Simulation summary

(601)-oriented InSb surface [Pbam] by r2SCAN+rVV10 => surface energy 0.47 J/m2